DFT results

r²SCAN predicts that As3 Mg1 Ni5 in #63 has a maximum ρλ over the transport axes of 28.8 ×10⁻¹⁶ Ω m².